We ran GGA-PBEsol on monoclinic CsCuH2O2 [C2, no. 5] and found that its average distance from the Cs site to its 12 nearest neighbors is 3.168 Å.